Calculated properties

HSE06 hybrid DFT run on YGaI4 (C2/m), two-dimensional structure, 3 layers (remark: doubtful: the result may have an error that comes from the set-up or the analysis) finished: m_e* = 0.64 m₀
MACE-MPA-0 (machine-learned potential) run on Hf4SbAs2P (P-6m2) finished: incompressibility = 122 GPa
HSE06 hybrid DFT run on La3YBiSb3 (Amm2) (remark: doubtful: it includes the strain energy of another functional's geometry) finished: E_f = -1.43 eV per atom
BLYP run on (100)-oriented La5Ir2Zn5 surface (C2/m), 11.5 Å film finished: vacuum work function = 1.54 eV
r2SCAN meta-GGA run on K2NiF4-type Sr2TiO4, P_O defect (next to 2 Ti), 1 in 20 finished: net magnetic moment of the simulation cell (spin only) = 1 μB, largest local spin magnetic moment μ_spin = 0.318 μB
r2SCAN meta-GGA run on MnBiO4 (Cmmm), (010) surface, 6.7 Å film finished: vacuum work function = 6.47 eV
DFT (PBEsol) run on (101)-oriented Cu2ZnBr4 surface (I-42m), 14.9 Å film finished: conduction band minimum below the vacuum level = 4.00 eV
r2SCAN+rVV10 run on NaCdVO4 (Cmcm), Cl substituting for O (2-fold site), 1 in 16 finished: net magnetic moment of the simulation cell (spin only) = 1 μB
TM run on pyrochlore Lu2Ru2O7 finished: electronic density of states near the Fermi level (within about 0.4 eV) = 0.351 states/eV per atom, spin polarization ratio near the Fermi energy = -76.31 %, largest local spin magnetic moment μ_spin = 1.538 μB
HSE06 hybrid DFT run on RbZn2BO3Br2 (R32), neutral Vac_B defect, 36-atom cell finished: average outward movement of the atoms coordinating the defect site = 0.180 Å, largest displacement of a host atom = 0.615 Å
r2SCAN+SOC run on CaZnSn (Pnma), (001) surface, 15.9 Å film finished: electronic density of states near the Fermi level (within about 0.2 eV) = 0.236 states/eV per atom
LC-ωPBE run on RbKCd2As2 (P4mm), neutral Cd interstitial, 24-atom cell finished: computed max. energy gap near E_F = 3.830 eV, computed occupied-unoccupied gap = 3.830 eV
r2SCAN meta-GGA run on Ca3Rh8In (Cm), neutral Vac_Ca defect (next to 3 Ca, 1 In and 12 Rh), 36-atom cell finished: average outward movement of the atoms coordinating the defect site = -0.147 Å, largest displacement of a host atom = 1.910 Å
r2SCAN+D3(BJ) run on (100)-oriented Ca2AsH surface (P4/nmm), 4.4 Å film finished: conduction band minimum below the vacuum level = 1.44 eV
HISS run on CaAl2Te4 (Cccm), Bi substituting for Te (site 2 of 2), 1 in 16 finished: computed occupied-unoccupied gap = 0.960 eV, net magnetic moment of the simulation cell (spin only) = 1 μB, largest local spin magnetic moment μ_spin = 0.310 μB
DFT (PBEsol) run on Cu7GaSi2 (I4/mmm), Al_Ga defect, 1 in 5 finished: energy of substitution = -0.22 eV